Computed values

r²SCAN run on O-deficient site (V_O) with 2 F added, close to the a-Al₂O₃/a-InGaZn₄O₇ interface, z = 0.2 Å into amorphous Al₂O₃, with z = 0 at interface 1 (remark: one site in one model; shallow levels aren't counted) finished: charge state stable throughout the band gap of amorphous InGaZn₄O₇ = 0.00 e
r²SCAN run on an O vacancy with added F near the interface of amorphous HfO2 on amorphous InGaZn4O7, 1.0 Å into the amorphous HfO2 from interface 1 (remark: one site in one model; shallow levels aren't counted) finished: charge state stable throughout the band gap of amorphous InGaZn₄O₇ = 1 e